DFT results

compound  space group  case  theory  remark  Ba 3d core-level binding energy shift relative to substitutional Ba on the Hf site in charge state -2 [eV]
monoclinic HfO2  P21/c  Ba on Hf's site next to F on O's site, charge -1, on the O site with 3 Hf at 2.04 to 2.14 Å, atom: Ba with 6 O at 2.36 to 2.60 Å and 1 F at 2.42 Å, part of the defect  HSE06 ΔSCF on r²SCAN geometries  such values missed their lab check, which had only other elements  0.53